With PBEsol, we obtain for TiW2NbO8 (Pmm2) a cell parameter a of 4.022 Å, a unit-cell parameter b of 6.099 Å and a lattice parameter c of 8.479 Å.
Calculations on a free-standing 2D crystal of HfTi2Te6 (P-31m) (layer count 1) with HSE06+D3(BJ) (remark: doubtful) yield a density of electronic states g(E) within roughly 0.2 eV on either side of the Fermi level of 0.310 states/eV per atom.